At the DD-PBE0 on HSE06 geometries level, Ni on Al's site in α-Al2O3 (space group R-3c) (charge -2, spin 1/2, about C1 symmetry, nucleus: O with 3 Al at 1.79 to 1.88 Å and 1 Ni at 1.97 Å, 1.97 Å from the atom with the most spin) shows an isotropic hyperfine parameter a for ¹⁷O of -19.6 MHz, a ¹⁷O dipolar hyperfine coupling T (A∥ = a_iso + 2T) of -4.08 MHz, a quadrupolar coupling constant χ of oxygen-17 of 1.86 MHz and a N↑ − N↓ in the atom's Voronoi cell of 0.017 electrons.
According to HSE06, Sc substituting for Hf paired with the Cu interstitial (Sc_Hf–Cu_i) in m-hafnium oxide (charge -1, spin 1/2, about C1 symmetry, nucleus: O with 1 Cu at 1.94 Å, 2 Hf at 2.09 to 2.13 Å and 1 Sc at 2.14 Å, 1.94 Å from the atom with the most spin) (remark: this charge is never the stable one) has an isotropic hyperfine parameter a for ¹⁷O of -24.7 MHz, a ¹⁷O dipolar hyperfine coupling T (A∥ = a_iso + 2T) of -11.2 MHz, a quadrupolar coupling constant χ of oxygen-17 of -2.15 MHz, an EFG asymmetry parameter η of 0.46, a N↑ − N↓ in the atom's Voronoi cell of 0.067 electrons and a s-projected spin magnetization within the atom's PAW sphere of 0.003 electrons.
At the DD-PBE0 on HSE06 geometries level, N substituting for O paired with Y substituting for Zr (N_O–Y_Zr) in HZO (HfZrO4) (space group #7) (polar orthorhombic phase, Hf and Zr in alternate (001) planes, charge +3, spin 1/2, on the O site with 1 Hf and 2 Zr at a mean 2.11 Å, about C1 symmetry, nucleus: O with 2 Hf at 2.13 to 2.23 Å and 2 Zr at 2.15 to 2.36 Å, 2.54 Å from the atom with the most spin) shows an isotropic hyperfine parameter a for ¹⁷O of -5.07 MHz, a ¹⁷O dipolar hyperfine coupling T (A∥ = a_iso + 2T) of -3.17 MHz, a quadrupolar coupling constant χ of oxygen-17 of -1.21 MHz and a N↑ − N↓ in the atom's Voronoi cell of 0.018 electrons.
According to PBEsol on HSE06 geometries, Zr substituting for Mg (Zr_Mg) in magnesium oxide (MgO) (charge +1, spin 1/2, about D4h symmetry, nucleus: O with 6 Mg at 2.07 to 2.11 Å, 4.71 Å from the atom with the most spin, mean of 8 alike) has an isotropic hyperfine parameter a for ¹⁷O of -1.61 MHz, a ¹⁷O dipolar hyperfine coupling T (A∥ = a_iso + 2T) of -0.23 MHz, a quadrupolar coupling constant χ of oxygen-17 of 0.15 MHz and a N↑ − N↓ in the atom's Voronoi cell of 0.001 electrons.